First-principles data

formula & case & method & remark & C_Q(¹¹⁵In) [MHz] & EFG tensor asymmetry \\
\hline
amorphous InGaZnO4 of low density (5.24 g/cm³) & In atom (bonded to 5 O; to 6 O without the defect; 3.16 Å from the defect) at interstitial H (charge +1; as a hydroxyl; nearest metals Ga at 2.4 Å, Zn at 2.5 Å, In at 2.9 Å, Zn at 2.9 Å and Zn at 3.0 Å) & r2SCAN & such values missed their lab check, which had only other elements; a learned potential made the glass; includes a lasting rearrangement of the glass & 150 & 0.20 \\